First-principles data

Cd1 O3 V1 (Cmcm, orthorhombic) by HSE06 → computed Eg 2.95 eV
NaIn2I3 (Immm), -1.5% biaxial strain in the (010) plane by PBEsol (remark: without LO-TO splitting) → ω_max(Γ) 142 1/cm
Ga2 Ir1 (Immm, orthorhombic), on the lattice of IrAl2 by HSE06 → computed Eg 0.00 eV
Cd1 Se1 Te2 Zn2 (P2, monoclinic), -1.2% uniaxial strain along [010] by PBEsol → elastic strain energy 0.680 meV/atom, σ_uniaxial (tensile > 0) -0.718 GPa
Au2 Pd1 Ti1 (Pmmn, orthorhombic) by MACE-MPA-0 (machine-learned potential) → minimum optical phonon frequency ω_min at the Γ point (imaginary modes negative) 64.12 1/cm
Ti2SiN (R3m) by PBEsol (remark: without LO-TO splitting) → ω_max(Γ) 596 1/cm
Al8 Au3 Pt1 (Pm-3m, cubic) by EAM (force field) → V/N 19.4 A^3/atom
Cd2 Ga1 Li1 O4 (I-42m, tetragonal) by r2SCAN → hole conductivity effective mass (directional harmonic mean) 0.728 mₑ
Ag1 Sn1 Zn1 Zr1 (Pmmm, orthorhombic) by PBEsol → V/N 18.5 A^3/atom
Mo1 Ta1 Ti1 W1 (Cmm2, orthorhombic) by SG4 → average DOS within approximately ±0.2 eV of the Fermi level 1.108 states/eV per atom, average electron speed at the Fermi level 3.753 10⁵ m/s, free-carrier plasma energy averaged over all directions 6.416 eV, directionally averaged resistivity–mean free path product 6.521 10⁻¹⁶ Ω m²
Bi1 Sb1 Sr2 Zn1 (Cmc2_1, orthorhombic) by PET-OMat-S (machine-learned potential) → B0 30 GPa
WNi3 (Pm-3n) by PET-OMat-S (machine-learned potential) → B0 242 GPa
Al3 N1 P2 (P6_3mc, hexagonal) by PET-OMAD-S (machine-learned potential) → minimum optical phonon frequency ω_min at the Γ point (imaginary modes negative) 58.38 1/cm
TiTa3 (C2/m) by BEEF-vdW → V/N 18.0 A^3/atom
Co1 Fe3 Sn8 (P422, tetragonal) by r2SCAN (remark: not the ground state) → formation energy per atom 0.14 eV atom⁻¹
Al2AsSb (P3m1), -3.6% biaxial strain in the (10-10) plane, other dimensions held by LDA → elastic strain energy 34.13 meV/atom, average in-plane stress (tensile positive) -6.444 GPa